Within LDA, 1T-PtSSe (remark: doubtful: it includes the strain energy of another functional's geometry) is found to have a formation energy from the elements of -0.47 eV per atom.
Sb2SeTe2 (R3m) was studied in r²SCAN+D3(BJ) (remark: doubtful: it includes the strain energy of another functional's geometry), where its formation energy from the elements equals -0.16 eV per atom.
TiNi4As2 (P42/mnm) was studied in PBEsol, where its formation energy from the elements equals -0.48 eV per atom.
An isolated sheet of InSbTe₃ (R3m) (1 layer) was studied in optB88-vdW, where its formation energy from the elements equals -0.17 eV per atom.
Within MACE-MPA-0 (machine-learned potential), tetragonal FeTe (remark: doubtful: it includes the strain energy of another functional's geometry) is found to have a formation energy from the elements of -0.06 eV per atom.
Within PBE, HfNF (Pmn2₁) is found to have a formation energy from the elements of -2.38 eV per atom.
Within PET-MAD-S 1.6 (machine-learned potential), Zr2SnPbH6 (Amm2) is found to have a formation energy from the elements of -0.19 eV per atom.
Within PBE+D3(BJ), MgZn2O3 (P3m1) (remark: doubtful: it includes the strain energy of another functional's geometry) is found to have a formation energy from the elements of -1.81 eV per atom.
Al2AsN (Cm) was studied in PBEsol, where its formation energy from the elements equals -0.61 eV per atom.
MoWTaSi₆ (Fmm2) was studied in PBEsol, where its formation energy from the elements equals -0.50 eV per atom.
Within r²SCAN, Si₈GeC₅Sn₂ (P3m1) is found to have a formation energy from the elements of 0.62 eV per atom.
An isolated sheet of ReW₂S₅Se was studied in LDA (remark: doubtful: it includes the strain energy of another functional's geometry), where its formation energy from the elements equals -0.72 eV per atom.
Within AM05, Na4Mg4Sb3P (Cm) (remark: doubtful: it includes the strain energy of another functional's geometry) is found to have a formation energy from the elements of -0.31 eV per atom.
Co₆Ir (C2/m) was studied in MACE-MPA-0 (machine-learned potential), where its formation energy from the elements equals 0.04 eV per atom.
SnSiO4 (Pmn21) was studied in LDA, where its formation energy from the elements equals -2.33 eV per atom.
Within PET-MAD-S 1.6 (machine-learned potential), Hg₅SSe₂Te₂ (R3m) is found to have a formation energy from the elements of -0.21 eV per atom.
Within PBE, GaAgO₂ (P3m1) (remark: doubtful: it includes the strain energy of another functional's geometry) is found to have a formation energy from the elements of -0.85 eV per atom.
Within PBEsol, AlGa₃InBP₆ (P1) is found to have a formation energy from the elements of -0.32 eV per atom.
Within PBEsol, ordered Ta₀.₂₅Nb₀.₇₅Co₂ (R3m) is found to have a formation energy from the elements of -0.22 eV per atom.
LiNaCO₃ (C2/m) was studied in PBE (remark: doubtful: it includes the strain energy of another functional's geometry), where its formation energy from the elements equals -1.73 eV per atom.
Al2AsP (Cm) was studied in r²SCAN (remark: doubtful: it includes the strain energy of another functional's geometry), where its formation energy from the elements equals -0.68 eV per atom.
Within r²SCAN, Bi₄Sb₂STe₈ (C2/m) (remark: doubtful: it includes the strain energy of another functional's geometry) is found to have a formation energy from the elements of -0.23 eV per atom.
Ni₅Pd₂ (C2/m) was studied in PET-OMat-S (machine-learned potential), where its formation energy from the elements equals 0.03 eV per atom.
Within PET-MAD-S 1.6 (machine-learned potential), an isolated sheet of ZnPS₃ (C2/m) (1 layer) (remark: doubtful: it includes the strain energy of another functional's geometry) is found to have a formation energy from the elements of -0.55 eV per atom.
Within PBE, AlIn₄Sb₄As (P1) is found to have a formation energy from the elements of -0.16 eV per atom.
Within PBEsol, ordered Hg₀.₂Mg₀.₈Te (I4̄) is found to have a formation energy from the elements of -0.68 eV per atom.
Nb₅TeSeS₂ (Cm) was studied in PBEsol, where its formation energy from the elements equals -0.81 eV per atom.
Within r²SCAN, thortveitite-type Mn₂P₂O₇ (remark: not the ground state; doubtful: it includes the strain energy of another functional's geometry) is found to have a formation energy from the elements of -2.35 eV per atom.
Within PBE, Cu₂Pt₂Te₃S (I4/mmm) (remark: doubtful: it includes the strain energy of another functional's geometry) is found to have a formation energy from the elements of 0.00 eV per atom.
Within LDA, SnPbCdS₃ (Pm) (remark: doubtful: it includes the strain energy of another functional's geometry) is found to have a formation energy from the elements of -0.51 eV per atom.
ordered Al₀.₇₅Ga₀.₂₅Te (I4̄2m) was studied in PET-MAD-S 1.6 (machine-learned potential), where its formation energy from the elements equals -0.13 eV per atom.
Within SevenNet-0 (machine-learned potential), InAl2N3 (Cmc21) is found to have a formation energy from the elements of -0.94 eV per atom.